## wurtzite BP
r²SCAN results
boron 2p occupation number per atom: 2.7
occupied B 2p band centre relative to the VBM: -5.55 eV
phosphorus 3p occupation number per atom: 3.1
occupied P 3p band centre relative to the VBM: -5.34 eV

## CsRbHfTe3 (space group No. 15)
r2SCAN+rVV10 results
cesium 5p occupation number per atom: 6.0
occupied Cs 5p band centre relative to the VBM: -8.81 eV
rubidium 4p occupation number per atom: 6.0
occupied Rb 4p band centre relative to the VBM: -11.36 eV
hafnium 5d occupation number per atom: 2.7
tellurium 5s occupation number per atom: 1.8

## Pa2I8Cl (space group No. 12)
r2SCAN+rVV10 results
protactinium 6d occupation number per atom: 2.6
protactinium 5f occupation number per atom: 1.7
occupied Pa 5f band centre relative to the VBM: -1.50 eV
iodine 5p occupation number per atom: 5.1
occupied I 5p band centre relative to the VBM: -2.31 eV
chlorine 3p occupation number per atom: 5.2

## Bi3Ga5O12 (space group No. 230)
r²SCAN results
gallium 4p occupation number per atom: 0.7
occupied Ga 4p band centre relative to the VBM: -4.09 eV
oxygen 2p occupation number per atom: 5.0
occupied O 2p band centre relative to the VBM: -2.88 eV

## Pd3Cu (space group Imm2)
r²SCAN results
palladium 4d occupation number per atom: 9.3
Pd 4d-band center vs. EF (occupied states): -2.60 eV
copper 3d occupation number per atom: 9.8
Cu 3d-band center vs. EF (occupied states): -1.89 eV

## Bi3AsS6 (space group No. 36)
r2SCAN+rVV10 results
bismuth 6s occupation number per atom: 2.0
occupied Bi 6s band centre relative to the VBM: -10.04 eV
bismuth 6p occupation number per atom: 2.1
arsenic 4s occupation number per atom: 1.8
occupied As 4s band centre relative to the VBM: -10.29 eV
arsenic 4p occupation number per atom: 2.6

## BaCu2V2O8 (space group No. 2)
r2SCAN+U results
barium 5p occupation number per atom: 5.9
occupied Ba 5p band centre relative to the VBM: -10.70 eV
copper 3d occupation number per atom: 9.1
occupied Cu 3d band centre relative to the VBM: -3.30 eV
vanadium 3d occupation number per atom: 3.0
occupied V 3d band centre relative to the VBM: -3.33 eV

## Au3GaSn (space group No. 11)
r²SCAN results
tin 5s occupation number per atom: 1.6
Sn 5s-band center vs. EF (occupied states): -7.39 eV
tin 5p occupation number per atom: 2.7
Sn 5p-band center vs. EF (occupied states): -3.78 eV

## Ta2NbV (space group P4/mmm)
r²SCAN results
tantalum 5d occupation number per atom: 4.0
Ta 5d-band center vs. EF (occupied states): -1.85 eV
niobium 4d occupation number per atom: 4.4
Nb 4d-band center vs. EF (occupied states): -1.77 eV
vanadium 3d occupation number per atom: 3.8
V 3d-band center vs. EF (occupied states): -1.57 eV

## fcc Pd
r²SCAN results
palladium 4d occupation number per atom: 9.2
Pd 4d-band center vs. EF (occupied states): -2.60 eV

## Cu3MgMn4O12 (space group No. 204)
r2SCAN+U results
copper 3d occupation number per atom: 9.2
occupied Cu 3d band centre relative to the VBM: -3.44 eV
manganese 3d occupation number per atom: 4.8
occupied Mn 3d band centre relative to the VBM: -4.49 eV
oxygen 2p occupation number per atom: 5.0
occupied O 2p band centre relative to the VBM: -3.47 eV

## ScFe4B2 (space group No. 65)
r²SCAN results
scandium 3d occupation number per atom: 1.9
Sc 3d-band center vs. EF (occupied states): -2.72 eV
iron 3d occupation number per atom: 6.7
Fe 3d-band center vs. EF (occupied states): -2.58 eV
boron 2p occupation number per atom: 2.7
B 2p-band center vs. EF (occupied states): -3.63 eV

## Ba6BiAs2Cl3 (space group No. 12)
r2SCAN+rVV10 results
arsenic 4s occupation number per atom: 1.8
occupied As 4s band centre relative to the VBM: -8.86 eV
arsenic 4p occupation number per atom: 5.0
occupied As 4p band centre relative to the VBM: -0.94 eV
chlorine 3p occupation number per atom: 5.8
occupied Cl 3p band centre relative to the VBM: -5.13 eV

## Zr8Co2Rh (space group No. 12)
r²SCAN results
zirconium 4d occupation number per atom: 3.1
Zr 4d-band center vs. EF (occupied states): -1.94 eV
cobalt 3d occupation number per atom: 7.9
Co 3d-band center vs. EF (occupied states): -2.07 eV
rhodium 4d occupation number per atom: 8.3
Rh 4d-band center vs. EF (occupied states): -3.26 eV

## NaPTeO5 (space group P-1)
r²SCAN results
oxygen 2p occupation number per atom: 5.0
occupied O 2p band centre relative to the VBM: -2.94 eV

## LiYPd2P2 (space group P-3m1)
r²SCAN results
yttrium 4d occupation number per atom: 2.1
Y 4d-band center vs. EF (occupied states): -2.89 eV
palladium 4d occupation number per atom: 9.3
Pd 4d-band center vs. EF (occupied states): -3.69 eV
phosphorus 3p occupation number per atom: 3.9
P 3p-band center vs. EF (occupied states): -3.81 eV

## Nb2Fe3Ge (space group P63/mmc)
r²SCAN results
niobium 4d occupation number per atom: 4.4
Nb 4d-band center vs. EF (occupied states): -2.29 eV
iron 3d occupation number per atom: 6.7
Fe 3d-band center vs. EF (occupied states): -2.73 eV
germanium 4s occupation number per atom: 1.3
Ge 4s-band center vs. EF (occupied states): -9.92 eV

## C8H3ClN4S4 (space group No. 14)
r2SCAN+rVV10 results
carbon 2p occupation number per atom: 2.4
occupied C 2p band centre relative to the VBM: -6.61 eV
hydrogen 1s occupation number per atom: 0.6
occupied H 1s band centre relative to the VBM: -8.15 eV
nitrogen 2p occupation number per atom: 3.1
occupied N 2p band centre relative to the VBM: -5.62 eV

## V4InSnC2 (space group No. 187)
r²SCAN results
vanadium 3d occupation number per atom: 3.9
V 3d-band center vs. EF (occupied states): -2.53 eV
indium 5s occupation number per atom: 1.1
In 5s-band center vs. EF (occupied states): -6.09 eV
indium 5p occupation number per atom: 2.3
In 5p-band center vs. EF (occupied states): -3.59 eV

## MgIrPtAl (space group No. 216)
r²SCAN results
iridium 5d occupation number per atom: 8.4
Ir 5d-band center vs. EF (occupied states): -3.25 eV
platinum 5d occupation number per atom: 9.2
Pt 5d-band center vs. EF (occupied states): -4.47 eV
aluminum 3p occupation number per atom: 2.5
Al 3p-band center vs. EF (occupied states): -4.79 eV

## AgMnPdO4 (space group Imma)
r2SCAN+U results
silver 4d occupation number per atom: 9.7
occupied Ag 4d band centre relative to the VBM: -2.30 eV
manganese 3d occupation number per atom: 4.9
occupied Mn 3d band centre relative to the VBM: -4.13 eV
palladium 4d occupation number per atom: 7.9
occupied Pd 4d band centre relative to the VBM: -4.29 eV

## NaTl3Ga2I6 (space group No. 12)
r2SCAN+rVV10 results
iodine 5p occupation number per atom: 5.3
occupied I 5p band centre relative to the VBM: -2.09 eV

## Ba5Pd2Ga (space group No. 140)
r²SCAN results
barium 5p occupation number per atom: 6.0
Ba 5p-band center vs. EF (occupied states): -14.35 eV
palladium 4d occupation number per atom: 9.7
Pd 4d-band center vs. EF (occupied states): -2.85 eV
gallium 4s occupation number per atom: 1.7
Ga 4s-band center vs. EF (occupied states): -5.44 eV

## Pt2Cu3Au2 (space group No. 12)
r²SCAN results
platinum 5d occupation number per atom: 9.2
Pt 5d-band center vs. EF (occupied states): -2.91 eV
copper 3d occupation number per atom: 9.8
Cu 3d-band center vs. EF (occupied states): -2.41 eV
gold 5d occupation number per atom: 9.7
Au 5d-band center vs. EF (occupied states): -4.76 eV